a-Si0.93Ca0.07O0.75N0.78 was studied in r2SCAN+rVV10 (remark: a learned potential made the glass), where its harmonic phonon specific heat at 500 K equals 0.950 J/(g K) and its harmonic phonon specific heat at 600 K equals 1.02 J/(g K).

Within r2SCAN+rVV10, a-HfO2-TeO2 (molar ratio 88:12) (remark: a learned potential made the glass) is found to have a harmonic phonon specific heat at 500 K of 0.327 J/(g K) and a harmonic phonon specific heat at 600 K of 0.338 J/(g K).

a-Ge35Se65 (at.%) was studied in r2SCAN+rVV10 (remark: a learned potential made the glass), where its harmonic phonon specific heat at 100 K equals 0.216 J/(g K), its harmonic phonon specific heat at 150 K equals 0.262 J/(g K), its harmonic phonon specific heat at 200 K equals 0.286 J/(g K), its harmonic phonon specific heat at 250 K equals 0.298 J/(g K), its harmonic phonon specific heat at 300 K equals 0.306 J/(g K) and its harmonic phonon specific heat at 400 K equals 0.314 J/(g K).

Within r2SCAN+rVV10, amorphous Ge27As23Se31S19 (remark: a learned potential made the glass) is found to have a harmonic phonon specific heat at 500 K of 0.360 J/(g K) and a harmonic phonon specific heat at 600 K of 0.363 J/(g K).

Within r2SCAN+rVV10, a-HfO2–Y2O3–SiO2 (72.8 mol% HfO2, 15.6 mol% Y2O3, 11.6 mol% SiO2) (remark: a learned potential made the glass) is found to have a harmonic phonon specific heat at 500 K of 0.375 J/(g K) and a harmonic phonon specific heat at 600 K of 0.388 J/(g K).

Within r2SCAN+rVV10, a-SiO2–Al2O3–GeO2 (71.8 mol% SiO2, 17.6 mol% Al2O3, 10.6 mol% GeO2) (remark: a learned potential made the glass) is found to have a harmonic phonon specific heat at 100 K of 0.253 J/(g K), a harmonic phonon specific heat at 150 K of 0.400 J/(g K), a harmonic phonon specific heat at 200 K of 0.524 J/(g K), a harmonic phonon specific heat at 250 K of 0.627 J/(g K), a harmonic phonon specific heat at 300 K of 0.712 J/(g K) and a harmonic phonon specific heat at 400 K of 0.840 J/(g K).

Within r2SCAN+rVV10, a-Al2O3–SiO2–TiO2 (42.9 mol% Al2O3, 31.4 mol% SiO2, 25.7 mol% TiO2) (remark: a learned potential made the glass) is found to have a harmonic phonon specific heat at 500 K of 0.956 J/(g K) and a harmonic phonon specific heat at 600 K of 1.01 J/(g K).

amorphous Si65Al18Ti11Zr6 oxide was studied in r2SCAN+rVV10 (remark: a learned potential made the glass), where its harmonic phonon specific heat at 100 K equals 0.254 J/(g K), its harmonic phonon specific heat at 150 K equals 0.399 J/(g K), its harmonic phonon specific heat at 200 K equals 0.519 J/(g K), its harmonic phonon specific heat at 250 K equals 0.619 J/(g K), its harmonic phonon specific heat at 300 K equals 0.701 J/(g K) and its harmonic phonon specific heat at 400 K equals 0.823 J/(g K).

amorphous Si48H29N23 at 2.464 g/cm³ was studied in r2SCAN+rVV10 (remark: a learned potential made the glass), where its harmonic phonon specific heat at 100 K equals 0.248 J/(g K), its harmonic phonon specific heat at 150 K equals 0.416 J/(g K), its harmonic phonon specific heat at 200 K equals 0.566 J/(g K), its harmonic phonon specific heat at 250 K equals 0.696 J/(g K), its harmonic phonon specific heat at 300 K equals 0.804 J/(g K) and its harmonic phonon specific heat at 400 K equals 0.964 J/(g K).

Within r2SCAN+rVV10, a-Sb39Te21Se40 (at.%) (remark: a learned potential made the glass) is found to have a harmonic phonon specific heat at 500 K of 0.233 J/(g K) and a harmonic phonon specific heat at 600 K of 0.234 J/(g K).

Within r2SCAN+rVV10, a-S60As40 (remark: a learned potential made the glass) is found to have a harmonic phonon specific heat at 100 K of 0.283 J/(g K), a harmonic phonon specific heat at 150 K of 0.364 J/(g K), a harmonic phonon specific heat at 200 K of 0.412 J/(g K), a harmonic phonon specific heat at 250 K of 0.441 J/(g K), a harmonic phonon specific heat at 300 K of 0.459 J/(g K) and a harmonic phonon specific heat at 400 K of 0.478 J/(g K).

Within r2SCAN+rVV10, amorphous Si57Al23B12Ba8 oxynitride with 48% N (remark: a learned potential made the glass) is found to have a harmonic phonon specific heat at 100 K of 0.204 J/(g K), a harmonic phonon specific heat at 150 K of 0.335 J/(g K), a harmonic phonon specific heat at 200 K of 0.452 J/(g K), a harmonic phonon specific heat at 250 K of 0.552 J/(g K), a harmonic phonon specific heat at 300 K of 0.636 J/(g K) and a harmonic phonon specific heat at 400 K of 0.762 J/(g K).

a-Ge27Sb38S35 (at.%) was studied in r2SCAN+rVV10 (remark: a learned potential made the glass), where its harmonic phonon specific heat at 500 K equals 0.316 J/(g K) and its harmonic phonon specific heat at 600 K equals 0.318 J/(g K).

a-Ta2O5–TiO2–SiO2 (66.7 mol% Ta2O5, 21.7 mol% TiO2, 11.7 mol% SiO2) was studied in r2SCAN+rVV10 (remark: a learned potential made the glass), where its harmonic phonon specific heat at 100 K equals 0.136 J/(g K), its harmonic phonon specific heat at 150 K equals 0.201 J/(g K), its harmonic phonon specific heat at 200 K equals 0.252 J/(g K), its harmonic phonon specific heat at 250 K equals 0.292 J/(g K), its harmonic phonon specific heat at 300 K equals 0.322 J/(g K) and its harmonic phonon specific heat at 400 K equals 0.362 J/(g K).

Within r²SCAN, Fe57Nb18B25 metallic glass (at.%) (remark: a learned potential made the glass) is found to have a harmonic phonon specific heat at 100 K of 0.210 J/(g K), a harmonic phonon specific heat at 150 K of 0.298 J/(g K), a harmonic phonon specific heat at 200 K of 0.352 J/(g K), a harmonic phonon specific heat at 250 K of 0.387 J/(g K), a harmonic phonon specific heat at 300 K of 0.411 J/(g K) and a harmonic phonon specific heat at 400 K of 0.438 J/(g K).

a-TiO2–PbO–Nb2O5–SiO2 (36.7 mol% TiO2, 31.1 mol% PbO, 11.1 mol% Nb2O5, 21.1 mol% SiO2) was studied in r2SCAN+rVV10 (remark: a learned potential made the glass; the cells have voids), where its harmonic phonon specific heat at 500 K equals 0.483 J/(g K) and its harmonic phonon specific heat at 600 K equals 0.502 J/(g K).

Within r2SCAN+rVV10, a-Ge39Sb12Se27S22 (at.%) (remark: a learned potential made the glass) is found to have a harmonic phonon specific heat at 100 K of 0.229 J/(g K), a harmonic phonon specific heat at 150 K of 0.280 J/(g K), a harmonic phonon specific heat at 200 K of 0.305 J/(g K), a harmonic phonon specific heat at 250 K of 0.320 J/(g K), a harmonic phonon specific heat at 300 K of 0.328 J/(g K) and a harmonic phonon specific heat at 400 K of 0.337 J/(g K).

a-ZnO–SiO2–WO3 (52 mol% ZnO, 30 mol% SiO2, 18 mol% WO3) was studied in r2SCAN+rVV10 (remark: a learned potential made the glass), where its harmonic phonon specific heat at 100 K equals 0.209 J/(g K), its harmonic phonon specific heat at 150 K equals 0.298 J/(g K), its harmonic phonon specific heat at 200 K equals 0.365 J/(g K), its harmonic phonon specific heat at 250 K equals 0.417 J/(g K), its harmonic phonon specific heat at 300 K equals 0.459 J/(g K) and its harmonic phonon specific heat at 400 K equals 0.517 J/(g K).

Within r2SCAN+rVV10, amorphous Si at 2.378 g/cm³ (remark: a learned potential made the glass) is found to have a harmonic phonon specific heat at 100 K of 0.289 J/(g K), a harmonic phonon specific heat at 150 K of 0.452 J/(g K), a harmonic phonon specific heat at 200 K of 0.575 J/(g K), a harmonic phonon specific heat at 250 K of 0.658 J/(g K), a harmonic phonon specific heat at 300 K of 0.715 J/(g K) and a harmonic phonon specific heat at 400 K of 0.782 J/(g K).

a-Ta2O5–Nb2O5–La2O3 (50 mol% Ta2O5, 35 mol% Nb2O5, 15 mol% La2O3) was studied in r2SCAN+rVV10 (remark: a learned potential made the glass), where its harmonic phonon specific heat at 500 K equals 0.407 J/(g K) and its harmonic phonon specific heat at 600 K equals 0.421 J/(g K).

Within r2SCAN+rVV10, a-ZnO–SnO2–WO3–SiO2 (42 mol% ZnO, 27 mol% SnO2, 18 mol% WO3, 13 mol% SiO2) (remark: a learned potential made the glass) is found to have a harmonic phonon specific heat at 500 K of 0.484 J/(g K) and a harmonic phonon specific heat at 600 K of 0.502 J/(g K).

Within r2SCAN+rVV10, a-Ge24Se60S16 (at.%) (remark: a learned potential made the glass) is found to have a harmonic phonon specific heat at 100 K of 0.226 J/(g K), a harmonic phonon specific heat at 150 K of 0.278 J/(g K), a harmonic phonon specific heat at 200 K of 0.306 J/(g K), a harmonic phonon specific heat at 250 K of 0.322 J/(g K), a harmonic phonon specific heat at 300 K of 0.331 J/(g K) and a harmonic phonon specific heat at 400 K of 0.342 J/(g K).

amorphous Fe71Ni16B13 was studied in r²SCAN (remark: a learned potential made the glass), where its harmonic phonon specific heat at 500 K equals 0.469 J/(g K) and its harmonic phonon specific heat at 600 K equals 0.476 J/(g K).

Within r2SCAN+rVV10, amorphous Ga24Se76 (remark: a learned potential made the glass) is found to have a harmonic phonon specific heat at 100 K of 0.225 J/(g K), a harmonic phonon specific heat at 150 K of 0.269 J/(g K), a harmonic phonon specific heat at 200 K of 0.291 J/(g K), a harmonic phonon specific heat at 250 K of 0.302 J/(g K), a harmonic phonon specific heat at 300 K of 0.309 J/(g K) and a harmonic phonon specific heat at 400 K of 0.316 J/(g K).